DFT results

We ran r2SCAN+rVV10 on the reaction CH3* → CH3(g) (desorption of a radical) at a surface In atom on otherwise clean InP(111)A-2×2 (a neighbouring P bears nothing, 1.80 nm² cell) and found that its r_In-C of the bond to be broken, before breaking is 2.17 Å.
When a Zn atom (bonded to 5 O at 2.01 to 2.17 Å) in amorphous Ga-Zn oxide (Ga:Zn = 5:1) (defect-free, quenched sample 4) is calculated with r2SCAN with semicore states (remark: such values missed their lab check; a learned potential made the glass), the ⁶⁷Zn quadrupolar coupling constant C_Q is 15.2 MHz.
We ran RPBE//rev-vdW-DF2 on the reaction Cu(hfac)(cod)* → Cu(cyclo[CH2CH2CHCHCH2CHCHCH])(hfac)* + H* on Al-terminated θ-CuAl2(001) precovered with 15.9 Al per nm² (1.83 nm² cell, cod: 1,5-cyclooctadiene, hfac: hexafluoroacetylacetonate) and found that its transition-state energy referenced to the vapour-phase reactant is 0.96 eV and its transition-state energy relative to that on the clean surface, both referenced to the gas phase is 0.68 eV.
We ran transition-state theory on HSE06-D3(BJ)//r2SCAN+rVV10 with a ωB97M-V cluster correction on the etch step (*Ge)3GeH + MeOH(g) → (*Ge)3Ge(OCH3) + H2(g) (MeOH replacing H) on Ge(111), with one H on each top Ge atom (1.25 nm² cell) (remark: r2SCAN+rVV10 missed its lab check on barriers) and found that its log₁₀ of the barrier-crossing rate (s⁻¹ per free site) from the gas phase at 25 °C and 1 Torr is -25.0, its log₁₀ of the barrier-crossing rate (s⁻¹ per free site) from the gas phase at 250 °C and 1 Torr is -13.5, its log₁₀ of the barrier-crossing rate (s⁻¹ per free site) from the gas phase at 600 °C and 1 Torr is -7.1, its log10(k/s⁻¹) for barrier crossing from the adsorbed state at 25 °C is -17.7 and its log10(k/s⁻¹) for barrier crossing from the adsorbed state at 250 °C is -5.2.
We ran TASK on V_Ga close to the coherent Al₀.₅Ga₀.₅N/GaN(0001) heterointerface, Al₀.₅Ga₀.₅N strained to GaN (3.6 Å into the GaN from interface 1, the Ga face, (0001), of GaN against Al0.5Ga0.5N, at a site bonded to 4 N) (remark: one site in one model; one charge is only metastable; the defect moves or rebonds away from this site; a broken-symmetry spin state; the same calculation in HSE06 missed its lab check) and found that its thermodynamic charge-state transition energy (+2/+1) from the valence band top of GaN is -0.31 eV.
We ran PBEsol on randomly placed Rh atoms on Ru sites in RuAl [Pm-3m] (6.1 per 100 lattice sites, or 12% of the Ru sites) and found that its density ρ is 8.07 g/cm³ and its volume change relative to the perfect crystal with the same number of lattice sites (uncertainty at least 0.5 percentage points) is 0.0 %.
When the (Sc_Hf–Nb_Hf) defect complex in monoclinic HfO₂ (charge +1, spin 1/2, about C1 symmetry, nucleus: O with 2 Hf at 2.04 Å and 1 Sc at 2.13 Å, 2.71 Å from the atom with the most spin) is calculated with HSE06, the integrated p spin density inside the atomic PAW sphere is 0.042 electrons.
When the etch step (*Si)(*SiH)2Si(NH2) + HCl(g) → (*Si)(*SiH)SiCl(NH2) + *SiH2 (HCl breaking the Si-Si chain bond) on Si(110) surface with each topmost Si atom bonded to one H atom (1.25 nm² cell) is calculated with transition-state theory on RPBE//r2SCAN+rVV10 (remark: r2SCAN+rVV10 missed its lab check on barriers), the log₁₀ of the barrier-crossing rate (s⁻¹ per free site) from the gas phase at 25 °C and 1 Torr is -25.9, the log₁₀ of the barrier-crossing rate (s⁻¹ per free site) from the gas phase at 250 °C and 1 Torr is -13.6, the log₁₀ of the barrier-crossing rate (s⁻¹ per free site) from the gas phase at 600 °C and 1 Torr is -7.0 and the log10(k/s⁻¹) for barrier crossing from the adsorbed state at 25 °C is -17.7.
When the etch step (*O)3Si(NH2) + HF(g) + HF(g) → (*O)3SiF + HF(g) + NH3(g) (HF replacing NH2, with a second HF as the proton's relay) on α-cristobalite SiO₂(101) with 4.9 NH₂ per 100 Å² (1.63 nm² cell) is calculated with RPBE//r2SCAN+rVV10 (remark: r2SCAN+rVV10 missed its lab check on barriers; the surface is metastable, as it has a lower form), the activation energy Ea with respect to the adsorbed reactant state is 0.89 eV, the barrier height relative to the separated reactants is 0.03 eV, the energy barrier for the back reaction from the adsorbed product complex is 1.13 eV and the overall barrier height (greatest energy of any state above any preceding one, desorption steps included) is 0.89 eV.
When the band of the C-H stretch of CH bonded to two C and Ir (2 modes per cell) at the reacting site after the step Pt(MeCp)Me3 → Pt(MeCp)Me2* + Me* on bare Ir(111) (1.0 nm² cell) is calculated with r2SCAN+rVV10 (remark: other bonds also changed, which the equation doesn't show; the product may have lower forms), the average interatomic distance in the bonds that stretch is 1.096 Å and the bond-parallel Cartesian force constant k∥ between the two bonded atoms is 29.5 eV/Å².
When a C atom (in C8H20N2Si; bonded to 2 H, N and C; C-N 1.46 Å, C-C 1.52 Å; one of 2 alike) of reacted SiH2(NEt2)2 (split into C8H21N2Si (on Mo) and H (on Mo)) on bare Mo(110) slab (coverage 0.65 per nm²) is calculated with RPBE ΔSCF on r2SCAN+rVV10 geometries (remark: not checked against measurements; other products may be lower), the core-level C 1s binding-energy shift (relative to C bonded to 2 H, N and C in gaseous SiH2(NEt2)2, after adding the adsorbate-free surface's work function) is -0.99 eV.
When the (Oᵢ–B_Si) defect complex in 4H-SiC [P6₃mc] (4H polytype, charge -1, Cs symmetry, local vibrational mode: the 5th highest of 5, mainly a stretch of C-B, in a phonon gap) is calculated with r2SCAN, the mode kinetic energy fraction on the defect B is 0.40, the squared amplitude of the normalized mass-weighted eigenvector on a C atom 1.75 Å from the defect B is 0.32, the squared amplitude of the normalized mass-weighted eigenvector on a C atom 1.73 Å from the defect B is 0.03 and the polar angle θ of the displacement relative to c (defect B) is 4 °.
We ran r2SCAN on HSE06 geometries on the (Y_La–Ge_La) defect complex in A-type La₂O₃ (charge 0, spin 1/2, about Cs symmetry, nucleus: O with 1 Ge at 1.92 Å, 2 La at 2.47 Å and 1 Y at 2.51 Å, 1.92 Å from the atom with the most spin) (remark: this charge is never the stable one) and found that its ¹⁷O quadrupole coupling constant is -4.53 MHz and its spin-up minus spin-down electron count in the atom's Voronoi cell is 0.139 electrons.
We ran r2SCAN on layered hexagonal AlN co-doped with 8.33 cat% Ca and 8.33 cat% Zr, held flat (clamped to the wurtzite phase's (0001) plane at -3% biaxial strain, one quasi-random Al40Ca4Zr4N48 cell) (remark: not checked against measurements) and found that its cell parameter a is 3.114 Å and its unit-cell dimension along the c axis is 5.125 Å.
When an extra Ir atom in amorphous Hf2Si2O5N2 (charge -1, mean over cells' lowest sites) is calculated with r2SCAN (remark: this method missed its lab check; a learned potential made the glass), the shortest interatomic distance from Ir is 2.03 Å.
When the reaction CH2CHCHO* → CH2CHCO* + H* on Ni(111) is calculated with harmonic transition-state theory on RPBE//rev-vdW-DF2, the log10(kf/s⁻¹) at 200 °C is 8.5, the log10(kf/s⁻¹) at 300 °C is 9.3, the log10(kf/s⁻¹) at 400 °C is 9.9, the log10 kb (s⁻¹ per site, unit coverages) at 300 °C is 8.5 and the common logarithm of the reaction probability per molecule striking the surface from the gas at 300 °C is -5.2.
We ran B3LYP-D4/C-PCM on the first intermediate in the aqueous cleavage of the Si-Si bond of SiH2(OH)-SiH3 (a cluster model of silicon) by water (helped by NH3) (3 further explicit waters, etchant at 1 mol/L, associative path; at this point: adduct) and found that its Si–Si distance to the leaving group is 2.367 Å.
When the band of the antisymmetric C-H stretch of CH3 bonded to N (mixed with the symmetric C-H stretch of CH3 bonded to N; the 3rd highest in wavenumber of 3 such; one mode per cell) at the reacting site after the step Hf(NMe2)4 → Hf(NMe2)3* + NMe2* on GaN(101̄0) (bare) (1.0 nm² cell) is calculated with PBEsol (remark: the product may have lower forms), the average interatomic distance in the bonds that stretch is 1.114 Å.
When Bi_Mg in Al₂MgO₄ spinel [Fd3̄m] (with the pure elements as reservoirs) is calculated with HSE06 (remark: not checked against measurements), the ΔHf (EF = E_VBM + Eg/2) is 6.75 eV, the ground-state defect charge for EF − EV = Eg/2 is 1 e, the defect formation energy at the valence band maximum (q = +3) is 0.74 eV, the defect formation energy at the valence band maximum (q = +2) is 1.52 eV, the defect formation energy at the valence band maximum (q = +1) is 3.16 eV and the defect formation energy at the valence band maximum (q = 0) is 8.93 eV.
We ran rev-vdW-DF2 on SiH2Cl adsorbed on Si-terminated MnP-type RhSi(011) (axes b < a < c) precovered with 4.4 CH2CHCH2 per nm² (1.58 nm² cell) (remark: the layer rearranges into a higher form than its reference, and a lower one may exist) and found that its nearest surface Rh distance from adsorbate Si is 2.29 Å, its nearest surface Rh distance from adsorbate H is 1.80 Å, its nearest surface Si distance from adsorbate Cl is 2.49 Å, its longest silicon-hydrogen bond length in the adsorbate is 1.64 Å and its r(Si–Cl) within the adsorbate is 2.26 Å.
We ran DD-RSH-CAM on Ruᵢ in ferroelectric TaLiO₃ (remark: a lower state may be missing; this method missed its lab check on levels) and found that its zero-phonon line (ZPL) for electron capture at q = +4 is 3.55 eV, its structural relaxation energy after a defect of charge +4 captures an electron is 0.96 eV, its mean energy of the phonons coupled to electron capture by a center of charge +4 is 78 meV, its lower bound on the Huang–Rhys factor S for electron capture in charge state +4 is 12.3, its classical electron capture barrier ΔEb (initial charge +4) is 1.73 eV and its luminescence band maximum for radiative capture of an electron by the defect with charge +4 is 2.58 eV.
We ran r2SCAN on the (C_O–Al_Hf) defect complex in hafnium zirconium oxide HfZrO₄ [Pc] (polar orthorhombic phase, Hf and Zr in alternate (001) planes, charge 0, at a 3-fold site of O, C1 symmetry, atom: the defect's Al, with 3 O and 1 C as neighbours) and found that its highest single-atom vibrational wavenumber with all other atoms frozen is 576 cm-1, its single-atom vibrational frequency along the axis of intermediate stiffness with all other atoms frozen is 456 cm-1 and its lowest vibrational wavenumber from the single-atom partial Hessian (all other atoms frozen) is 335 cm-1.
We ran r2SCAN+rVV10 on an intact Si-Si bond near the interface of SiO₂ atop strain-relaxed Si₀.₅Ge₀.₅(001) (0.7 Å into the Si0.5Ge0.5 from interface 2, total charge 0, reaction: Si-Si + HF → Si-F + H-Si) (remark: one path at one site in one model; not checked against measurements) and found that its forward energy barrier is 1.50 eV, its reverse energy barrier is 1.71 eV and its reaction energy is -0.21 eV.
When the reaction O-H* + Cu(hfac)2 → O-Cu(hfac)* + Hhfac (first ligand exchange) on hydroxylated alpha-Al₂O₃ (0001) surface with 15.3 bridging OH groups per square nanometre (1.37 nm² cell) is calculated with r2SCAN+rVV10 (remark: crowded by its periodic images), the ΔE_ZPE of the intrinsic activation barrier (adsorbed state → TS) is -0.04 eV and the ΔZPE of the transition state relative to the separated reactants is -0.05 eV.